First-principles data

* benzene I (C6H6), (010) plane strained biaxially by +1.5%: HSE06+D3(BJ) (remark: doubtful: the cell isn't fully relaxed) electron effective mass 1.72 m_e
* CrRh3 (Pm-3m), +2% biaxial strain in the (001) plane: PBEsol orbital moment of the most magnetic element -0.001 μB, energy relative to the unstrained cell 14.29 meV/atom, mean in-plane stress, positive in tension 8.587 GPa
* Na3Mn2BiO6 (C2): WC electron effective mass 1.68 m_e
* SeTeZr2 (Amm2): PBEsol volume 21.2 Å³/atom
* MnPb4 intermetallic (Fmmm), (001) plane strained biaxially by -1%: PBEsol+DMFT (remark: not the ground state) largest lasting moment of a d shell in the paramagnet 3.499 μB, largest instantaneous moment of a d shell 3.638 μB
* Fe2Pt2PdNi2 (C2/m): PBEsol volume 12.8 Å³/atom
* CdMg7S6Se2 (P3m1), +3% biaxial strain in the (0001) plane: MS0 hole mass (harmonic mean over directions) 0.762 m_e
* Ge4Si7Sn (Cm): PBEsol lattice constant a 14.69 Å, lattice constant b 3.941 Å, lattice constant c 9.439 Å, density 3.831 g/cm³, mean distance to the nearest neighbour 2.396 Å, β of the conventional cell 106.0 °